When the etch step (*O)3Si(CH3) + H2O(g) → (*O)2Si(CH3)(OH) + *OH (H2O breaking the Si-O back bond) on a-SiO₂ with a surface Si-CH₃ concentration of 4.1 × 10¹⁴ cm⁻² (Si center with bond distances of 1.61, 1.64 and 1.66 Å to O and 1.84 Å to C before reaction, 1.66 Å bond cleaved, 1.45 nm² simulation cell) is calculated with HSE06-D3(BJ)//r2SCAN+rVV10 (remark: one patch of a glass that a learned potential made; one site of one small amorphous model), the computed thin-slab bandgap (before the etch step, surface states included) is 6.96 eV, the position of the slab's highest filled level prior to reaction, with the vacuum level set to zero is -7.94 eV, the pre-reaction lowest unoccupied energy level of the slab with respect to vacuum is -0.98 eV and the computed energy gap E_g of the thin slab with its surface states at the transition state is 6.81 eV. When the etch step (*N)2(*NH)Si(OH) + H2O(g) → (*N)2Si(OH)2···*NH2 (H2O adding across the Si-N back bond (to *NH)) on β-Si3N4(0001) with 6.0 NH2 and 6.0 NH per nm² (1.50 nm² cell) is calculated with HSE06-D3(BJ)//r2SCAN+rVV10, the computed thin-slab bandgap (before the etch step, surface states included) is 4.39 eV, the position of the slab's highest filled level prior to reaction, with the vacuum level set to zero is -5.08 eV, the pre-reaction lowest unoccupied energy level of the slab with respect to vacuum is -0.69 eV, the computed energy gap E_g of the thin slab with its surface states at the transition state is 4.48 eV and the computed thin-slab energy gap with the products still on the surface, taking surface states into account is 4.31 eV. When the reaction GeH3Cl(g) → GeH3* + Cl* (dissociative adsorption) at the two atoms of one dimer (bare Si and bare Si) on Si(001) 2x1 (rest of the surface covered with Cl) (2.36 nm² supercell) is calculated with r2SCAN+rVV10 (remark: its k-points omit Γ, so the gap may be too wide), the computed electronic gap of the thin slab model with its surface states prior to the reaction step is 1.17 eV, the computed band gap E_g of the thin slab with surface states at the transition-state geometry is 1.50 eV and the computed E_LUMO − E_HOMO of the thin slab with the products on the surface (surface states counted) is 1.84 eV. When the etch step (*Ge)2(*SiH)GeH + Cl(g) → (*Ge)2(*SiH)Ge• + HCl(g) (Cl• taking H) on H-terminated Si₀.₅Ge₀.₅(100)-(2×1) with one H per dimer atom (1.22 nm² surface cell) is calculated with HSE06-D3(BJ)//r2SCAN+rVV10 (remark: its k-points omit Γ, so the gap may be too wide; one random arrangement of the alloy), the computed thin-slab bandgap (before the etch step, surface states included) is 2.07 eV, the position of the slab's highest filled level prior to reaction, with the vacuum level set to zero is -5.27 eV, the pre-reaction lowest unoccupied energy level of the slab with respect to vacuum is -3.20 eV, the computed gap between the highest occupied and lowest unoccupied levels of the thin slab, surface states included, after the step and loss of any gaseous product is 1.23 eV, the E_HOMO of the reacted slab (E_vac = 0, any gas product removed) is -5.14 eV and the bottom of the slab's unoccupied states relative to vacuum at the end of the step, with any evolved gas removed is -3.91 eV.